DFT results

amorphous indium gallium zinc oxide with an atomic ratio of In:Ga:Zn = 3:2:1, H atom (neighbours In at 1.75 Å (which has 4 O), In at 1.88 Å (4 O); nearest O at 2.48 and 2.73 Å; H at 2.13 Å) at an O vacancy holding two H (charge 0; as two H on metals; the missing O was bonded to 3 In and 1 Ga; nearest metals In at 2.1 Å, Ga at 2.2 Å, In at 2.4 Å, In at 2.4 Å and Ga at 3.7 Å) by DFT (r2SCAN) (remark: such values missed their lab check, which had only other elements; a learned potential made the glass) -> NQCC C_Q for ²H 0.084 MHz, asymmetry parameter η of the electric field gradient tensor 0.12
zirconium carbide (space group Fm-3m, cubic), in shear on (001) along [110], other stresses relaxed by DFT (r2SCAN) -> relative volume change at 21% shear strain 0.0 %, relative volume change at 24.5% shear strain 0.2 %, relative volume change at 28% shear strain 0.6 %, relative volume change at 31.5% shear strain 1.1 %
a-SiOₓ (x = 1.75, Si$_{40}$O$_{70}$ model), one NH3 molecule, at one cell's lowest site, centred 2.4 Å from the nearest atom of the undisturbed glass, closest contact N to Si 2.04 Å by rev-vdW-DF2 on r2SCAN+rVV10 geometries (remark: not checked against measurements; the glass is a bond-switching model) -> incorporation energy E$_{inc}$ (free-gas reference, negative means bound) -0.70 eV
α-cristobalite SiO$_{2}$(101) surface with 4.9 single silanol groups/nm², reaction O-WF3(OH)2* + H2O → O-WF2(OH)3* + HF (co-reactant's ligand exchange; following O-H* + WF6 → O-WF5* + HF and then O-WF5* + H2O → O-WF4(OH)* + HF and then O-WF4(OH)* + H2O → O-WF3(OH)2* + HF; the grafted W is bonded to one O of the surface), 1.63 nm² cell by r2SCAN+rVV10 (remark: so low a frequency is only rough) -> lower limit on ν$_{i}$ of the TS imaginary mode 83 cm^-1
Si–N bond cleavage by H$_{3}$PO$_{4}$ together with H$_{3}$O⁺ in the silicon nitride cluster model Si(NHSiH$_{3}$)(NH$_{2}$)$_{2}$-NHSiH$_{3}$ in aqueous solution, 3 further explicit waters, etchant at 1 mol/L, its parts already together, associative path by PBE0-D3(BJ)/SMD//B3LYP-D4 (remark: this method missed its lab check) -> ΔG of the reactant complex vs. separated reactants (25 °C) -33.2 kJ mol⁻¹, Gibbs free energy of the first transition state (Si-O bond formation) relative to the separated reactants at 25 °C -13.4 kJ mol⁻¹, Gibbs free energy at 25 °C of adduct intermediate Int1 referenced to the infinitely separated reactants -85.6 kJ mol⁻¹, relative free energy of the second transition structure (H transfer) at 25 °C, with the sum of the isolated reactants set to zero -61.5 kJ mol⁻¹, Gibbs free energy of the second intermediate (adduct) relative to the separated reactants at 25 °C -71.3 kJ mol⁻¹, relative Gibbs energy of the third transition state (hydrogen transfer, 25 °C, separated reactants = 0) -54.8 kJ mol⁻¹
hydroxyl-covered wurtzite-type ZnO(0001) bearing 5.6 bridge-bonded OH groups per square nanometer, surface Zn atom (bonded to 3 O, and to N of the adsorbate; 1.2 Å below the adsorbate-free surface's top heavy atom; one of 2 alike) beside the adsorbed product of the step OH* + NH3 → NH2* + H2O, coverage 0.92 per nm² by r2SCAN on r2SCAN+rVV10 geometries (remark: the slab has an unscreened polarization field; the product may have lower forms) -> Bader atomic charge q(Zn) in the electronic ground state 1.23 e, final-state Bader charge of Zn, including the core-hole charge 1.81 e
CH3O adsorbed on Rh(111) precovered with 3.0 PF3 per nm², 1.01 nm² cell by rev-vdW-DF2 -> total net Bader charge summed over the adsorbate atoms -0.37 e, work-function difference between the surface with and without the adsorbate -0.39 eV, largest harmonic frequency of the adsorbed species 3031 cm^-1
amorphous InGaZnO$_{4}$ surface model (OH coverage = 6.9 nm⁻²), band of the bend of CH bonded to two C and O (mixed with the umbrella of CH3 bonded to C; 2 modes per cell) at the reacting site after the step O-AlMe(OiPr)* + H2O → O-Al(OH)(OiPr)* + CH4 (earlier: AlMe2(OiPr) monomer binds at O-H and loses Me as CH4), 1.2 nm² cell by rev-vdW-DF2 (remark: not checked against measurements; one small patch, and a learned potential made the glass; the product may have lower forms) -> integrated IR absorption intensity per cell, polarised along the surface normal 0.3 km/mol